Relaxed structures from a DFT study of these cases:
- atomic B on the TiN(100) surface; 1.4 B atoms/nm²
- subsurface interstitial B under the TiN(100) surface; 1.4 B atoms/nm²
- inward diffusion of B at the TiN(100) surface; 1.4 B atoms/nm²
- outward diffusion of B at the TiN(100) surface; 1.4 B atoms/nm²
- the transition state for diffusion of B into the TiN(100) surface; 1.4 B atoms/nm²

They can include metastable forms, forms that only their symmetry keeps from distorting, and reference structures, such as a clean host or a free molecule. Many lattices were held, and may come from another functional. Learned potentials proposed many of the starting structures, and made any amorphous part.

A slab (1 B, 48 N and 48 Ti atoms), relaxed in rev-vdW-DF2 with the first 32 atoms held:
97
Lattice="8.4645 0 0 0 8.4645 0 0 0 24.1" pbc="T T F"
N 0 0 5.5
Ti 2.116 0 5.5
N 4.232 0 5.5
Ti 6.348 0 5.5
Ti 0 2.116 5.5
N 2.116 2.116 5.5
Ti 4.232 2.116 5.5
N 6.348 2.116 5.5
N 0 4.232 5.5
Ti 2.116 4.232 5.5
N 4.232 4.232 5.5
Ti 6.348 4.232 5.5
Ti 0 6.348 5.5
N 2.116 6.348 5.5
Ti 4.232 6.348 5.5
N 6.348 6.348 5.5
Ti 0 0 7.616
N 2.116 0 7.616
Ti 4.232 0 7.616
N 6.348 0 7.616
N 0 2.116 7.616
Ti 2.116 2.116 7.616
N 4.232 2.116 7.616
Ti 6.348 2.116 7.616
Ti 0 4.232 7.616
N 2.116 4.232 7.616
Ti 4.232 4.232 7.616
N 6.348 4.232 7.616
N 0 6.348 7.616
Ti 2.116 6.348 7.616
N 4.232 6.348 7.616
Ti 6.348 6.348 7.616
N 0 0.001 9.736
Ti 2.119 0.003 9.729
N 4.232 0.002 9.735
Ti 6.346 0.003 9.729
Ti 0 2.116 9.722
N 2.118 2.116 9.735
Ti 4.232 2.116 9.705
N 6.346 2.116 9.735
N 0 4.232 9.736
Ti 2.119 4.23 9.729
N 4.232 4.23 9.735
Ti 6.346 4.23 9.729
Ti 0 6.348 9.721
N 2.117 6.348 9.736
Ti 4.232 6.348 9.722
N 6.348 6.348 9.736
N 2.117 0 11.816
N 6.348 0 11.816
N 0 2.116 11.817
N 4.232 2.116 11.821
N 2.117 4.232 11.816
N 6.348 4.232 11.816
N 0 6.348 11.804
N 4.232 6.348 11.817
Ti 2.109 2.116 11.859
Ti 6.355 2.116 11.859
Ti 0 4.24 11.862
Ti 4.232 4.239 11.859
Ti 2.108 6.348 11.862
Ti 6.356 6.348 11.862
Ti 0 8.457 11.862
Ti 4.232 8.458 11.859
Ti 2.141 0.025 13.913
Ti 6.323 0.025 13.913
Ti 0 2.116 13.909
Ti 2.141 4.207 13.913
Ti 6.323 4.207 13.913
Ti 0 6.348 13.894
Ti 4.232 6.348 13.909
N 2.11 2.116 13.974
Ti 4.232 2.116 13.985
N 6.354 2.116 13.974
N 0 4.237 13.962
N 4.232 4.238 13.974
N 2.112 6.348 13.962
N 6.353 6.348 13.962
N 0 8.46 13.962
N 4.232 8.459 13.974
Ti 0 4.266 15.932
Ti 2.083 6.348 15.932
Ti 6.382 6.348 15.932
Ti 0 8.431 15.932
Ti 2.016 2.116 15.99
N 4.232 2.116 16.004
Ti 6.449 2.116 15.99
Ti 4.232 4.333 15.99
Ti 4.232 8.364 15.991
N 0 2.116 16.127
N 2.109 4.24 16.087
N 6.356 4.24 16.088
N 0 6.348 16.104
N 4.232 6.348 16.127
N 2.109 8.457 16.087
N 6.356 8.457 16.087
B 4.232 2.116 17.37

A slab (1 B, 48 N and 48 Ti atoms), relaxed in rev-vdW-DF2 with the first 32 atoms held:
97
Lattice="8.4645 0 0 0 8.4645 0 0 0 24.1" pbc="T T F"
N 0 0 5.5
Ti 2.116 0 5.5
N 4.232 0 5.5
Ti 6.348 0 5.5
Ti 0 2.116 5.5
N 2.116 2.116 5.5
Ti 4.232 2.116 5.5
N 6.348 2.116 5.5
N 0 4.232 5.5
Ti 2.116 4.232 5.5
N 4.232 4.232 5.5
Ti 6.348 4.232 5.5
Ti 0 6.348 5.5
N 2.116 6.348 5.5
Ti 4.232 6.348 5.5
N 6.348 6.348 5.5
Ti 0 0 7.616
N 2.116 0 7.616
Ti 4.232 0 7.616
N 6.348 0 7.616
N 0 2.116 7.616
Ti 2.116 2.116 7.616
N 4.232 2.116 7.616
Ti 6.348 2.116 7.616
Ti 0 4.232 7.616
N 2.116 4.232 7.616
Ti 4.232 4.232 7.616
N 6.348 4.232 7.616
N 0 6.348 7.616
Ti 2.116 6.348 7.616
N 4.232 6.348 7.616
Ti 6.348 6.348 7.616
N 0 0 9.746
Ti 2.113 0.009 9.733
N 4.23 -0.001 9.737
Ti 0.009 2.114 9.734
N 2.117 2.117 9.731
Ti 4.227 2.114 9.727
N 6.349 2.114 9.734
N -0.001 4.23 9.737
Ti 2.114 4.227 9.727
N 4.233 4.233 9.728
Ti 6.351 4.232 9.714
N 2.114 6.349 9.734
N 6.347 6.347 9.736
Ti 8.462 6.35 9.719
Ti 4.232 6.351 9.714
Ti 6.35 8.461 9.719
N 2.112 0.012 11.843
N 0.012 2.112 11.843
Ti 2.117 2.118 11.835
N 4.241 2.115 11.798
N 2.115 4.241 11.798
Ti 4.237 4.237 11.846
N 6.352 4.228 11.806
N 8.458 6.348 11.813
N 4.228 6.352 11.806
N 6.348 8.458 11.813
Ti 6.369 2.108 11.864
Ti 8.463 4.225 11.866
Ti 6.345 6.345 11.868
Ti 2.108 6.369 11.864
Ti 4.224 8.463 11.866
Ti 8.463 8.462 11.88
Ti 6.315 0.003 13.911
Ti 4.286 2.097 13.855
Ti 8.462 2.089 13.948
N 4.242 4.242 13.929
Ti 6.348 4.193 13.904
Ti 2.097 4.286 13.855
Ti 0.003 6.315 13.912
Ti 4.193 6.348 13.904
Ti 2.089 8.462 13.948
N 6.363 2.093 13.97
N 2.165 2.165 14.038
N 8.456 4.208 13.971
N 6.331 6.331 13.96
N 2.093 6.363 13.97
N 8.436 8.436 13.99
N 4.208 8.456 13.971
B 2.643 2.642 15.413
Ti 6.33 2.077 15.946
Ti 8.388 4.204 15.944
Ti 4.277 4.277 15.904
Ti 2.077 6.331 15.946
Ti 6.309 6.31 15.932
Ti 4.203 8.388 15.944
N 3.958 2.115 16.04
N 2.115 3.956 16.042
Ti 8.335 8.335 15.968
N 6.315 4.184 16.127
N 4.184 6.316 16.127
N 8.431 6.261 16.128
N 6.261 8.432 16.128
N 8.372 2.016 16.252
N 2.016 8.373 16.253
Ti 1.702 1.704 16.97

A slab (1 B, 48 N and 48 Ti atoms), relaxed in rev-vdW-DF2 with the first 32 atoms held:
97
Lattice="8.4645 0 0 0 8.4645 0 0 0 24.1" pbc="T T F"
N 0 0 5.5
Ti 2.116 0 5.5
N 4.232 0 5.5
Ti 6.348 0 5.5
Ti 0 2.116 5.5
N 2.116 2.116 5.5
Ti 4.232 2.116 5.5
N 6.348 2.116 5.5
N 0 4.232 5.5
Ti 2.116 4.232 5.5
N 4.232 4.232 5.5
Ti 6.348 4.232 5.5
Ti 0 6.348 5.5
N 2.116 6.348 5.5
Ti 4.232 6.348 5.5
N 6.348 6.348 5.5
Ti 0 0 7.616
N 2.116 0 7.616
Ti 4.232 0 7.616
N 6.348 0 7.616
N 0 2.116 7.616
Ti 2.116 2.116 7.616
N 4.232 2.116 7.616
Ti 6.348 2.116 7.616
Ti 0 4.232 7.616
N 2.116 4.232 7.616
Ti 4.232 4.232 7.616
N 6.348 4.232 7.616
N 0 6.348 7.616
Ti 2.116 6.348 7.616
N 4.232 6.348 7.616
Ti 6.348 6.348 7.616
Ti 6.353 0.005 9.728
N 8.46 0.004 9.743
N 2.106 2.115 9.719
Ti 4.236 2.12 9.738
N 6.348 2.122 9.74
Ti 8.45 2.12 9.725
N 0.001 4.236 9.744
Ti 2.122 4.237 9.728
N 4.238 4.232 9.74
Ti 6.353 4.236 9.738
N 2.121 6.344 9.743
Ti 4.236 6.334 9.725
N 6.352 6.35 9.744
Ti 0.004 6.352 9.724
Ti 2.108 8.456 9.715
N 4.231 8.455 9.719
N 4.202 2.086 11.733
N 6.347 0.008 11.829
Ti 2.069 2.125 11.814
N 8.437 2.13 11.843
N 2.125 4.231 11.829
N 4.246 6.321 11.843
N 0.014 6.363 11.823
N 2.1 8.449 11.806
Ti 4.241 8.417 11.814
Ti 8.451 0.013 11.874
Ti 6.338 2.136 11.852
Ti 0.008 4.246 11.875
Ti 4.252 4.222 11.851
N 6.363 4.247 11.86
Ti 2.129 6.335 11.874
Ti 6.362 6.356 11.875
Ti 4 1.884 13.664
Ti 6.361 0.035 13.939
Ti 2.151 4.245 13.939
Ti 0.032 6.38 13.93
Ti 2.103 8.451 13.92
N 0.003 0.033 13.98
N 2.038 2.119 13.956
Ti 8.445 2.157 13.966
N 0.075 4.272 13.993
Ti 6.493 4.377 13.961
Ti 4.273 6.329 13.966
N 2.149 6.351 13.98
N 6.388 6.423 13.993
N 4.236 8.387 13.956
N 6.186 2.221 14.134
N 4.337 4.07 14.134
B 5.072 2.956 14.917
N 4.313 2.196 15.926
Ti 4.269 8.463 15.95
Ti 0.076 0.017 15.966
Ti 2.115 2.153 15.95
Ti 0.061 4.319 15.998
Ti 2.133 6.424 15.966
Ti 6.435 6.41 15.998
N 2.175 0.059 16.125
N 0.059 6.407 16.144
N 6.411 0.065 16.187
Ti 6.615 2.099 16.179
N 0.116 2.16 16.203
N 2.181 4.294 16.187
Ti 4.215 4.499 16.179
N 4.276 6.464 16.203
N 6.45 4.334 16.291

A slab (1 B, 48 N and 48 Ti atoms), relaxed in rev-vdW-DF2 with the first 32 atoms held:
97
Lattice="8.4645 0 0 0 8.4645 0 0 0 24.1" pbc="T T F"
N 0 0 5.5
Ti 2.116 0 5.5
N 4.232 0 5.5
Ti 6.348 0 5.5
Ti 0 2.116 5.5
N 2.116 2.116 5.5
Ti 4.232 2.116 5.5
N 6.348 2.116 5.5
N 0 4.232 5.5
Ti 2.116 4.232 5.5
N 4.232 4.232 5.5
Ti 6.348 4.232 5.5
Ti 0 6.348 5.5
N 2.116 6.348 5.5
Ti 4.232 6.348 5.5
N 6.348 6.348 5.5
Ti 0 0 7.616
N 2.116 0 7.616
Ti 4.232 0 7.616
N 6.348 0 7.616
N 0 2.116 7.616
Ti 2.116 2.116 7.616
N 4.232 2.116 7.616
Ti 6.348 2.116 7.616
Ti 0 4.232 7.616
N 2.116 4.232 7.616
Ti 4.232 4.232 7.616
N 6.348 4.232 7.616
N 0 6.348 7.616
Ti 2.116 6.348 7.616
N 4.232 6.348 7.616
Ti 6.348 6.348 7.616
Ti 2.115 0.003 9.712
N 4.232 0 9.734
Ti 6.347 0.002 9.716
N 8.463 0.002 9.733
N 2.113 2.116 9.739
Ti 4.234 2.115 9.716
N 6.349 2.117 9.746
Ti 8.459 2.122 9.733
N 0 4.233 9.741
Ti 2.112 4.23 9.736
N 4.234 4.231 9.733
Ti 6.354 4.227 9.733
N 2.117 6.35 9.729
Ti 4.235 6.348 9.712
N 6.348 6.346 9.739
Ti 8.462 6.344 9.736
N 2.115 0.007 11.801
N 4.228 2.114 11.808
N 2.119 4.232 11.799
Ti 8.463 4.231 11.834
N 4.239 6.347 11.801
N 0 6.352 11.799
Ti 2.124 6.357 11.846
N 6.346 8.46 11.808
Ti 4.234 0.001 11.855
Ti 8.459 0.01 11.86
Ti 2.104 2.119 11.872
Ti 6.342 2.11 11.881
N 8.456 2.122 11.853
Ti 4.242 4.227 11.86
N 6.355 4.224 11.853
Ti 6.351 6.336 11.872
Ti 2.088 0.019 13.891
Ti 4.193 2.128 13.904
Ti 2.135 4.231 13.854
Ti 4.251 6.32 13.891
N 2.158 6.39 13.921
Ti 8.463 6.368 13.853
Ti 6.361 8.425 13.904
N 4.227 8.459 13.942
N 2.088 2.125 13.975
N 6.312 2.08 13.981
Ti 8.443 2.128 13.971
N 4.231 4.218 13.964
Ti 6.361 4.211 13.971
N 6.357 6.321 13.975
N 8.451 8.463 13.964
N 0.008 4.24 14.387
B 0.743 4.976 15.508
Ti 6.179 1.947 15.949
Ti 4.179 4.213 15.94
Ti 2.265 6.497 15.908
Ti 8.445 8.411 15.94
Ti 4.227 8.459 15.911
Ti 2.105 2.041 15.955
Ti 6.274 6.338 15.955
N 2.107 0.009 16.12
N 4.137 2.093 16.127
N 1.958 4.307 16.087
N 0.075 6.19 16.087
N 4.241 6.339 16.12
N 6.326 8.369 16.127
N 8.382 1.921 16.28
N 6.154 4.149 16.28
Ti 7.996 3.763 16.545

A slab (1 B, 48 N and 48 Ti atoms), relaxed in rev-vdW-DF2 with the first 32 atoms held:
97
Lattice="8.4645 0 0 0 8.4645 0 0 0 24.1" pbc="T T F"
N 0 0 5.5
Ti 2.116 0 5.5
N 4.232 0 5.5
Ti 6.348 0 5.5
Ti 0 2.116 5.5
N 2.116 2.116 5.5
Ti 4.232 2.116 5.5
N 6.348 2.116 5.5
N 0 4.232 5.5
Ti 2.116 4.232 5.5
N 4.232 4.232 5.5
Ti 6.348 4.232 5.5
Ti 0 6.348 5.5
N 2.116 6.348 5.5
Ti 4.232 6.348 5.5
N 6.348 6.348 5.5
Ti 0 0 7.616
N 2.116 0 7.616
Ti 4.232 0 7.616
N 6.348 0 7.616
N 0 2.116 7.616
Ti 2.116 2.116 7.616
N 4.232 2.116 7.616
Ti 6.348 2.116 7.616
Ti 0 4.232 7.616
N 2.116 4.232 7.616
Ti 4.232 4.232 7.616
N 6.348 4.232 7.616
N 0 6.348 7.616
Ti 2.116 6.348 7.616
N 4.232 6.348 7.616
Ti 6.348 6.348 7.616
N 2.087 6.319 9.632
Ti 2.141 0.007 9.715
Ti 6.359 0.013 9.732
Ti 0.01 2.105 9.728
Ti 4.245 2.127 9.732
Ti 2.123 4.16 9.683
N 4.229 4.248 9.749
Ti 6.337 4.243 9.728
N 8.451 4.219 9.734
Ti 4.239 6.373 9.715
Ti 8.392 6.356 9.683
N 0.015 8.461 9.749
N 4.249 0.017 9.766
N 2.129 2.085 9.758
N 6.363 2.131 9.752
N 6.317 6.361 9.758
Ti 1.846 6.079 11.553
N 6.423 0.041 11.848
N 0.04 2.104 11.843
N 4.273 2.191 11.848
N 2.108 4.154 11.818
N 6.336 4.272 11.843
N 8.386 6.34 11.819
Ti 0.012 0.021 11.895
Ti 4.409 0.177 11.887
Ti 2.148 2.142 11.897
Ti 6.397 2.165 11.898
Ti 4.253 4.245 11.895
Ti 8.426 4.194 11.879
Ti 6.375 6.38 11.897
N 4.06 6.454 11.926
N 2.222 8.293 11.926
B 2.975 7.207 12.686
N 2.253 6.485 13.826
Ti 6.429 0.044 13.981
N 0.073 0.055 14.016
Ti 0.078 2.163 13.96
N 2.173 2.218 14.02
Ti 4.276 2.197 13.98
N 6.412 2.18 14.023
N 0.049 4.282 13.993
Ti 2.175 4.27 13.962
N 4.288 4.305 14.016
Ti 6.395 4.31 13.96
Ti 0.038 6.408 13.962
N 6.45 6.406 14.02
N 4.343 0.111 14.081
Ti 2.166 0.185 14.121
Ti 4.418 6.398 14.121
Ti 0.075 0.061 16.01
Ti 4.319 0.088 16.045
Ti 2.18 2.203 16.023
Ti 6.429 2.197 15.995
Ti 0.079 4.311 15.973
Ti 4.293 4.308 16.01
Ti 2.21 6.443 15.969
Ti 6.435 6.412 16.023
N 2.186 4.324 16.141
N 0.091 6.419 16.141
N 2.183 0.083 16.234
N 6.435 0.081 16.183
N 0.064 2.201 16.16
N 4.314 2.203 16.183
N 6.433 4.296 16.16
N 4.315 6.415 16.233

A slab (1 B, 48 N and 48 Ti atoms), relaxed in rev-vdW-DF2 with the first 32 atoms held:
97
Lattice="8.4645 0 0 0 8.4645 0 0 0 24.1" pbc="T T F"
N 0 0 5.5
Ti 2.116 0 5.5
N 4.232 0 5.5
Ti 6.348 0 5.5
Ti 0 2.116 5.5
N 2.116 2.116 5.5
Ti 4.232 2.116 5.5
N 6.348 2.116 5.5
N 0 4.232 5.5
Ti 2.116 4.232 5.5
N 4.232 4.232 5.5
Ti 6.348 4.232 5.5
Ti 0 6.348 5.5
N 2.116 6.348 5.5
Ti 4.232 6.348 5.5
N 6.348 6.348 5.5
Ti 0 0 7.616
N 2.116 0 7.616
Ti 4.232 0 7.616
N 6.348 0 7.616
N 0 2.116 7.616
Ti 2.116 2.116 7.616
N 4.232 2.116 7.616
Ti 6.348 2.116 7.616
Ti 0 4.232 7.616
N 2.116 4.232 7.616
Ti 4.232 4.232 7.616
N 6.348 4.232 7.616
N 0 6.348 7.616
Ti 2.116 6.348 7.616
N 4.232 6.348 7.616
Ti 6.348 6.348 7.616
Ti 2.074 0.01 9.706
N 4.205 0.027 9.725
N 2.101 2.131 9.744
N 6.337 2.093 9.748
Ti 8.456 2.108 9.723
Ti 4.222 2.158 9.705
N 0.015 4.217 9.743
Ti 2.124 4.24 9.723
Ti 6.358 4.189 9.705
N 4.243 4.255 9.748
Ti 0.043 6.339 9.705
N 6.376 6.321 9.723
N 2.139 6.359 9.748
Ti 4.234 6.351 9.691
Ti 6.345 8.463 9.691
N 8.441 8.453 9.748
Ti 3.976 0.256 11.749
Ti 6.606 6.091 11.742
N 2.017 0.026 11.83
N 8.434 2.085 11.834
N 4.206 2.215 11.83
N 6.375 4.133 11.829
N 2.146 4.263 11.834
N 0.099 6.322 11.829
Ti 6.34 2.122 11.89
Ti 2.067 2.165 11.892
Ti 0.049 4.183 11.892
Ti 4.24 4.227 11.89
Ti 2.11 6.357 11.89
N 4.358 6.473 11.862
N 6.223 8.339 11.862
Ti 0.005 8.456 11.89
B 5.293 7.404 12.486
Ti 8.439 2.092 13.946
Ti 2.14 4.257 13.946
N 4.159 0.073 14.041
N 2.1 2.132 14.008
Ti 4.238 2.125 13.964
N 6.344 2.105 14.016
N 0.015 4.216 14.008
N 4.236 4.245 14.016
Ti 6.342 4.225 13.964
N 6.42 6.277 14.038
Ti 0.007 6.355 13.964
N 2.127 6.352 14.016
Ti 2.107 8.459 13.964
N 8.452 8.461 14.016
Ti 4.25 6.367 14.074
Ti 6.329 8.447 14.074
Ti 0.004 0.004 16
Ti 4.215 0.017 16.02
Ti 2.1 2.132 15.978
Ti 6.353 2.12 16
Ti 0.014 4.217 15.978
Ti 4.228 4.228 16
Ti 2.112 6.344 16
Ti 6.363 6.333 16.02
N 2.109 0.006 16.161
N 6.353 0.005 16.202
N 4.226 2.123 16.161
N 8.463 2.115 16.151
N 2.116 4.233 16.152
N 6.354 4.226 16.161
N 0.006 6.342 16.161
N 4.227 6.343 16.202

A slab (1 B, 48 N and 48 Ti atoms), relaxed in rev-vdW-DF2 with the first 32 atoms held:
97
Lattice="8.4645 0 0 0 8.4645 0 0 0 24.1" pbc="T T F"
N 0 0 5.5
Ti 2.116 0 5.5
N 4.232 0 5.5
Ti 6.348 0 5.5
Ti 0 2.116 5.5
N 2.116 2.116 5.5
Ti 4.232 2.116 5.5
N 6.348 2.116 5.5
N 0 4.232 5.5
Ti 2.116 4.232 5.5
N 4.232 4.232 5.5
Ti 6.348 4.232 5.5
Ti 0 6.348 5.5
N 2.116 6.348 5.5
Ti 4.232 6.348 5.5
N 6.348 6.348 5.5
Ti 0 0 7.616
N 2.116 0 7.616
Ti 4.232 0 7.616
N 6.348 0 7.616
N 0 2.116 7.616
Ti 2.116 2.116 7.616
N 4.232 2.116 7.616
Ti 6.348 2.116 7.616
Ti 0 4.232 7.616
N 2.116 4.232 7.616
Ti 4.232 4.232 7.616
N 6.348 4.232 7.616
N 0 6.348 7.616
Ti 2.116 6.348 7.616
N 4.232 6.348 7.616
Ti 6.348 6.348 7.616
N 4.261 4.261 9.632
Ti 6.338 0.011 9.727
Ti 4.208 2.109 9.716
N 6.333 2.119 9.75
Ti 8.454 2.103 9.732
Ti 2.109 4.208 9.715
Ti 6.42 4.224 9.684
Ti 0.011 6.338 9.727
N 2.119 6.332 9.75
Ti 4.224 6.419 9.684
N 6.362 6.362 9.735
Ti 2.103 8.453 9.732
N 4.22 0.03 9.759
N 2.099 2.099 9.766
N 0.03 4.219 9.759
N 8.45 8.449 9.752
Ti 4.499 4.498 11.553
N 6.308 0.011 11.844
N 8.389 2.074 11.849
N 6.426 4.239 11.82
N 0.012 6.308 11.844
N 4.24 6.425 11.819
N 2.074 8.389 11.849
Ti 1.939 1.938 11.886
Ti 6.335 2.094 11.896
N 4.125 2.289 11.929
N 2.287 4.125 11.93
Ti 8.438 4.2 11.898
Ti 2.094 6.336 11.895
Ti 6.386 6.385 11.88
Ti 4.2 8.437 11.897
Ti 8.415 8.416 11.899
B 3.371 3.373 12.691
N 4.092 4.092 13.832
N 6.275 2.06 14.017
Ti 8.382 2.07 13.982
Ti 6.312 4.173 13.963
N 8.362 4.174 14.021
N 2.06 6.275 14.017
Ti 4.174 6.312 13.963
N 6.298 6.297 13.995
Ti 8.415 6.27 13.962
Ti 2.071 8.382 13.983
N 4.174 8.362 14.021
Ti 6.27 8.415 13.962
N 8.401 8.4 14.024
Ti 4.185 1.927 14.123
N 2.006 2.005 14.081
Ti 1.928 4.184 14.125
Ti 2.03 2.03 16.045
Ti 6.271 2.055 16.012
Ti 4.134 4.136 15.972
Ti 8.38 4.165 16.025
Ti 2.054 6.271 16.012
Ti 6.269 6.267 15.975
Ti 4.165 8.378 16.025
Ti 8.386 8.386 15.997
N 6.256 4.162 16.142
N 4.162 6.256 16.142
N 4.166 2.032 16.235
N 8.377 2.034 16.183
N 2.032 4.165 16.239
N 8.379 6.285 16.161
N 2.034 8.377 16.184
N 6.285 8.378 16.162

A slab (1 B, 48 N and 48 Ti atoms), relaxed in rev-vdW-DF2 with the first 32 atoms held:
97
Lattice="8.4645 0 0 0 8.4645 0 0 0 24.1" pbc="T T F"
N 0 0 5.5
Ti 2.116 0 5.5
N 4.232 0 5.5
Ti 6.348 0 5.5
Ti 0 2.116 5.5
N 2.116 2.116 5.5
Ti 4.232 2.116 5.5
N 6.348 2.116 5.5
N 0 4.232 5.5
Ti 2.116 4.232 5.5
N 4.232 4.232 5.5
Ti 6.348 4.232 5.5
Ti 0 6.348 5.5
N 2.116 6.348 5.5
Ti 4.232 6.348 5.5
N 6.348 6.348 5.5
Ti 0 0 7.616
N 2.116 0 7.616
Ti 4.232 0 7.616
N 6.348 0 7.616
N 0 2.116 7.616
Ti 2.116 2.116 7.616
N 4.232 2.116 7.616
Ti 6.348 2.116 7.616
Ti 0 4.232 7.616
N 2.116 4.232 7.616
Ti 4.232 4.232 7.616
N 6.348 4.232 7.616
N 0 6.348 7.616
Ti 2.116 6.348 7.616
N 4.232 6.348 7.616
Ti 6.348 6.348 7.616
N 0 0.001 9.738
Ti 2.117 0.001 9.723
Ti 6.349 0.001 9.72
Ti 0.003 2.119 9.72
N 2.116 2.116 9.732
Ti 4.232 2.116 9.723
N 6.35 2.116 9.738
N 0 4.232 9.732
Ti 2.113 4.229 9.719
N 4.231 4.232 9.738
Ti 6.349 4.233 9.723
Ti -0.001 6.348 9.723
N 2.116 6.347 9.738
Ti 4.232 6.348 9.72
N 6.347 6.35 9.736
N 4.234 8.463 9.736
N 6.353 0.004 11.808
N 0.002 2.118 11.833
N 4.235 2.114 11.808
N 2.114 4.23 11.833
N 6.346 4.234 11.808
N 4.228 6.344 11.808
N 8.463 6.351 11.808
N 2.118 8.462 11.808
Ti 8.463 0.006 11.869
Ti 2.113 2.119 11.854
Ti 6.354 2.114 11.869
Ti 0.003 4.229 11.854
Ti 4.226 4.234 11.869
Ti 2.118 6.342 11.869
Ti 6.34 6.357 11.862
Ti 4.241 8.456 11.862
Ti 6.378 0.03 13.904
Ti 4.243 2.125 13.895
Ti 6.338 4.223 13.895
Ti 4.203 6.319 13.904
Ti 0.009 6.359 13.895
Ti 2.107 8.454 13.895
N 0.01 0.018 13.973
N 2.143 2.089 13.956
N 6.366 2.126 13.973
Ti 0.036 2.152 13.957
Ti 2.08 4.196 13.957
N 4.215 4.223 13.973
N 8.438 4.259 13.956
N 2.107 6.331 13.973
N 6.333 6.363 13.958
N 4.247 8.449 13.958
Ti 6.295 6.402 15.927
Ti 4.286 8.411 15.927
Ti 2.3 1.932 15.96
Ti 6.339 2.108 15.952
Ti 4.242 4.241 15.952
Ti 8.281 4.416 15.96
Ti 2.125 6.358 15.952
Ti 8.456 8.455 15.952
N 6.376 0.028 16.119
N 4.295 2.087 16.1
N 6.286 4.262 16.1
N 4.205 6.321 16.118
N 8.435 6.411 16.1
N 2.146 8.402 16.1
N 0.125 2.241 16.242
N 1.991 4.108 16.244
B 1.058 3.174 17.117

A slab (1 B, 48 N and 48 Ti atoms), relaxed in rev-vdW-DF2 with the first 32 atoms held:
97
Lattice="8.4645 0 0 0 8.4645 0 0 0 24.1" pbc="T T F"
N 0 0 5.5
Ti 2.116 0 5.5
N 4.232 0 5.5
Ti 6.348 0 5.5
Ti 0 2.116 5.5
N 2.116 2.116 5.5
Ti 4.232 2.116 5.5
N 6.348 2.116 5.5
N 0 4.232 5.5
Ti 2.116 4.232 5.5
N 4.232 4.232 5.5
Ti 6.348 4.232 5.5
Ti 0 6.348 5.5
N 2.116 6.348 5.5
Ti 4.232 6.348 5.5
N 6.348 6.348 5.5
Ti 0 0 7.616
N 2.116 0 7.616
Ti 4.232 0 7.616
N 6.348 0 7.616
N 0 2.116 7.616
Ti 2.116 2.116 7.616
N 4.232 2.116 7.616
Ti 6.348 2.116 7.616
Ti 0 4.232 7.616
N 2.116 4.232 7.616
Ti 4.232 4.232 7.616
N 6.348 4.232 7.616
N 0 6.348 7.616
Ti 2.116 6.348 7.616
N 4.232 6.348 7.616
Ti 6.348 6.348 7.616
N 0 0.001 9.74
N 4.23 0.002 9.742
Ti 6.35 0.004 9.718
N 2.117 2.117 9.708
Ti 4.234 2.118 9.729
N 6.348 2.117 9.738
Ti 8.464 2.114 9.727
N 0.002 4.23 9.742
Ti 2.118 4.234 9.729
N 4.234 4.234 9.736
Ti 6.35 4.229 9.717
Ti 0.004 6.35 9.718
N 2.117 6.348 9.738
N 6.349 6.35 9.736
Ti 4.229 6.35 9.717
Ti 2.114 8.464 9.727
N 2.114 0.005 11.836
N 6.346 0.004 11.809
N 0.005 2.114 11.836
Ti 2.112 2.112 11.807
N 4.228 2.122 11.818
N 2.122 4.228 11.818
N 6.356 4.233 11.805
N 0.004 6.346 11.809
N 4.233 6.356 11.805
Ti 4.234 0.002 11.879
Ti 6.352 2.118 11.875
Ti 0.002 4.234 11.879
Ti 4.245 4.245 11.857
Ti 2.118 6.352 11.875
Ti 6.352 6.352 11.869
Ti 8.454 8.454 11.868
Ti 6.316 0.03 13.903
Ti 2.104 0.072 13.947
Ti 0.072 2.104 13.947
N 2.114 2.114 13.924
Ti 4.16 2.128 13.906
Ti 2.128 4.16 13.906
Ti 6.385 4.214 13.899
N 4.261 4.261 13.944
Ti 0.03 6.316 13.903
Ti 4.214 6.385 13.899
N 6.356 6.356 13.945
N 4.211 0.024 13.982
N 6.345 2.12 13.979
N 0.024 4.211 13.982
N 2.12 6.345 13.979
N 8.443 8.443 13.957
Ti 6.322 2.122 15.943
Ti 4.398 4.399 15.896
Ti 2.122 6.322 15.943
Ti 6.363 6.363 15.914
Ti 8.323 8.323 15.923
Ti 8.435 4.235 15.953
Ti 4.234 8.435 15.953
N 6.286 0.007 16.115
N 4.169 2.273 16.15
N 2.272 4.169 16.15
N 6.4 4.247 16.119
N 0.007 6.286 16.115
N 4.247 6.4 16.119
N 8.379 2.044 16.227
N 2.044 8.379 16.227
B 2.832 2.832 16.366
Ti 1.436 1.436 17.217
